Compound & Symmetry & System & Functional & Remark & Result \\
\hline
polar orthorhombic hafnium oxide & Pca2$_{1}$ & defect pair of a carbon atom occupying an oxygen lattice site and an interstitial hydrogen atom, charge -3, at a 4-fold site of O, C1 symmetry, local vibrational mode: the highest of 4 & DFT (r2SCAN) & - & harmonic frequency shift on replacing the defect's hydrogen with deuterium -432.0 1/cm; H/D wavenumber ratio in the harmonic approximation on deuteration of the defect 1.397 \\
4H-silicon carbide & - & defect pair of a boron atom occupying a carbon lattice site and a native carbon interstitial, 4H polytype, charge -1, Cs symmetry, local vibrational mode: the highest of 3 found about its light atoms, shared by the defect's C and B & DFT (r2SCAN) & - & ¹¹B→¹⁰B isotope shift of the harmonic frequency for the defect's B atom 37.8 1/cm; harmonic vibrational frequency shift on substituting ¹³C for the defect's ¹²C -21.7 1/cm \\
silicon (Si) & - & defect pair of substitutional boron and an interstitial carbon atom, charge +1, C3v symmetry, local vibrational mode: the 2nd highest of 2 & DFT (r2SCAN) & the structure may be metastable in r2SCAN & harmonic vibrational frequency shift on substituting ¹³C for the defect's ¹²C -10.2 1/cm; ¹¹B→¹⁰B isotope shift of the harmonic frequency for the defect's B atom 5.3 1/cm; Δω$_{harm}$ (²⁸Si→³⁰Si, one Si at 1.91 Å from defect B) -7.6 1/cm \\
quartz (silica) & P3$_{2}$21 & defect pair of a carbon atom occupying a silicon lattice site and an interstitial lithium atom, charge -1, C1 symmetry, local vibrational mode: the 2nd highest of 3, an asymmetric O-C-O stretch, in a phonon gap & DFT (r2SCAN) & its lab check passed, but had no case like this & harmonic vibrational frequency shift on substituting ¹³C for the defect's ¹²C -18.5 1/cm \\
gallium nitride (GaN) & - & interstitial hydrogen atom, charge +1, C3v symmetry, local vibrational mode: the highest of 2, mainly a stretch of N-H & DFT (r2SCAN) & - & harmonic frequency shift on replacing the defect's hydrogen with deuterium -972.0 1/cm; H/D wavenumber ratio in the harmonic approximation on deuteration of the defect 1.374; harmonic ¹⁴N → ¹⁵N isotope shift for an N atom 1.01 Å from the defect H atom -6.8 1/cm \\
alpha-alumina & - & native oxygen interstitial, charge +1, C1 symmetry, local vibrational mode: the only one, mainly a stretch of O-O & DFT (r2SCAN) & its lab check passed, but had no case like this & ν$_{harm}$(¹⁸O) − ν$_{harm}$(¹⁶O) for isotopic substitution of the defect O -29.8 1/cm; Δω$_{harm}$ (¹⁶O → ¹⁸O, one O at 1.36 Å from the defect O) -28.2 1/cm \\